Computed values

* DyAl3 (space group Pm-3m, #221): MS-B86bl magnetic moment 1.15 μB per atom
* Fe5Ir (space group P4/mmm, #123), (110) surface plane, slab thickness = 7.9 Å: DFT (PBEsol) magnetic moment 2.15 μB per atom
* CaCrF5 (space group C2/c, #15): DFT (PBEsol) magnetic moment 0.43 μB per atom
* MnFe2CoNi2 (space group P4/mmm, #123), (110) surface plane, slab thickness = 3.4 Å: r2SCAN meta-GGA magnetic moment 2.22 μB per atom
* Mo4ReS9Te (space group Cm, #8): r2SCAN meta-GGA magnetic moment 0.04 μB per atom
* CeAl (space group Cmcm), (110) surface, 14.4 Å film: DFT (PBEsol) magnetic moment 0.40 μB per atom
* Hf2TiVN4 (space group R-3m), (11-20) surface, 7.7 Å film: r2SCAN meta-GGA magnetic moment 0.34 μB per atom
* Ni5Al (space group Pmmn, #59), (001) surface plane, slab thickness = 9.9 Å: HSEsol magnetic moment 0.52 μB per atom